Simulation summary

[ωB97M-V//r2SCAN+rVV10] amorphous HfO2 with 6.7 OH/nm², diethylzinc adsorbed on a full inhibitor layer of butanethiol (bound by BuSH + OH* → C4H9S* + H2O; 3.3 per nm²), less one molecule per cell,, 1.19 nm² periodic slab model (remark: not checked against measurements; one patch of a glass that a learned potential made): molecular adsorption energy (negative if bound) = -0.81 eV
[optB88-vdW//r2SCAN+rVV10] amorphous Al2O3 with 7.2 OH/nm², diethylzinc adsorbed on a full inhibitor layer of aniline (bound by aniline + OH* → C6H6N* + H2O; 4.5 per nm²), 1.11 nm² periodic slab model (remark: not checked against measurements; one patch of a glass that a learned potential made; the slab has a lower form): molecular adsorption energy (negative if bound) = -0.59 eV
[rev-vdW-DF2//r2SCAN+rVV10] bare Ru(0001), H2O adsorbed on a full inhibitor layer of benzenethiol (bound by PhSH → C6H5S* + ½ H2; 1.9 per nm²), 1.57 nm² cell (remark: r2SCAN+rVV10 missed its lab check on layers' densities and losses): molecular adsorption energy (negative if bound) = -0.33 eV
[rev-vdW-DF2//r2SCAN+rVV10] bare Rh(111) surface, HfCl4 adsorbed on a full inhibitor layer of aniline (bound by aniline → C6H6N* + ½ H2; 3.0 per nm²), 0.99 nm² periodic slab model (remark: not checked against measurements; its electronic state is in doubt; r2SCAN+rVV10's magnetism here may be an artefact): molecular adsorption energy (negative if bound) = -0.96 eV
[HSE06-D3(BJ)//r2SCAN+rVV10] OH-terminated a-MoO3 (4.1 OH/nm²) as a model for molybdenum native oxide, tetrakis(dimethylamido)hafnium adsorbed on a full inhibitor layer of butanethiol (bound by BuSH + OH* → C4H9S* + H2O; 4.1 per nm²), 1.46 nm² periodic slab model (remark: not checked against measurements; one patch of a glass that a learned potential made): molecular adsorption energy (negative if bound) = -0.89 eV
[r2SCAN+rVV10] amorphous Si3N4 with 4.3 NH2 and 4.3 NH per nm², tetrakis(dimethylamido)hafnium adsorbed on a full inhibitor layer of octylphosphonic acid (bound by OctPO3H2 + NH2* → PC8H18O3* + NH3; 4.3 per nm²), less one molecule per cell,, 1.16 nm² cell (remark: not checked against measurements; one patch of a glass that a learned potential made; the reference layer relaxed to a lower form; the slab has a lower form): molecular adsorption energy (negative if bound) = -0.66 eV
[RPBE//r2SCAN+rVV10] Co(0001), with a full layer of H in fcc hollows, Mo(CO)6 adsorbed, 0.84 nm² cell (remark: not checked against measurements): molecular adsorption energy (negative if bound) = 0.26 eV
[optB88-vdW//r2SCAN+rVV10] amorphous SiO2 with 4.1 OH/nm², bis(1-dimethylamino-2-propoxo)nickel adsorbed on a full inhibitor layer of (dimethylamino)trimethylsilane (bound by SiMe3(NMe2) + H* → SiC3H9* + C2H7N; 2.8 per nm²), less one molecule per cell,, 1.45 nm² periodic slab model (remark: not checked against measurements; one patch of a glass that a learned potential made; the slab has a lower form): molecular adsorption energy (negative if bound) = -1.22 eV
[r2SCAN+rVV10] Si0.5Ge0.5(100)-(2×1), with one H on each dimer atom, SiH3Cl adsorbed, 1.22 nm² cell (remark: not checked against measurements; one random arrangement of the alloy): molecular adsorption energy (negative if bound) = -0.27 eV
[r2SCAN+rVV10] TiN(111) + 1 ML O (next-layer N sites) + 1/3 ML H (on O), (1,3-cyclohexadiene)(p-cymene)ruthenium adsorbed, 0.93 nm² periodic slab model (remark: not checked against measurements; crowded by its periodic images): molecular adsorption energy (negative if bound) = -1.36 eV
[RPBE//r2SCAN+rVV10] bare c-TaN(100) (distorted), bis(acetylacetonato)dioxomolybdenum adsorbed, 1.54 nm² periodic slab model (remark: not checked against measurements; a structure isn't fully relaxed; crowded by its periodic images; its electronic state is in doubt; the adsorbed molecule has a nearly broken bond; the ideal slab's distortion is peculiar to this cell): molecular adsorption energy (negative if bound) = -3.80 eV
[r2SCAN+rVV10] hydroxylated hexagonal La2O3(0001), with 10.0 OH per nm², (cyclopentadienyl)tris(dimethylamido)hafnium adsorbed, 1.20 nm² cell (remark: not checked against measurements; includes a rearrangement of the surface; the slab has a lower form; the surface has many forms, and lower ones may exist): molecular adsorption energy (negative if bound) = -1.39 eV
[rev-vdW-DF2//r2SCAN+rVV10] amorphous TiO2 with 4.1 OH per nm², carrying the product of O-H* + Mo(MeCp)(CO)2(NO) → O-Mo(CO)2(NO)* + MeCpH, H2 adsorbed, 1.46 nm² periodic slab model (remark: not checked against measurements; one patch of a glass that a learned potential made): molecular adsorption energy (negative if bound) = -0.30 eV
[rev-vdW-DF2//r2SCAN+rVV10] bare W(110) surface, HfCl4 adsorbed on a full inhibitor layer of (dimethylamino)dimethyl(3,3,3-trifluoropropyl)silane (bound by SiMe2(C2H4CF3)(NMe2) → SiC6H13NF3* + CH3*; 1.3 per nm²), less one molecule per cell,, 1.48 nm² periodic slab model (remark: not checked against measurements): molecular adsorption energy (negative if bound) = -2.58 eV
[optB88-vdW//r2SCAN+rVV10] bare CoSi2(111) with the surface stacking sequence Si/Co/Si, HfCl4 adsorbed on a full inhibitor layer of aniline (bound by aniline → C6H6N* + H*; 3.6 per nm²), 1.10 nm² periodic slab model (remark: not checked against measurements): molecular adsorption energy (negative if bound) = -0.74 eV
[r2SCAN+rVV10] bare Mo(110) surface, Mo(CO)6 adsorbed on a full inhibitor layer of iodoethane (bound by EtI → C2H5* + I*; 2.6 per nm²), less one molecule per cell,, 1.54 nm² periodic slab model (remark: not checked against measurements; it binds more strongly between the inhibitors): molecular adsorption energy (negative if bound) = -0.68 eV